First-principles data

When TiRhCu4 in F-43m, cubic is calculated with DFT-r2SCAN, the calculated band-gap energy is 0.0 eV.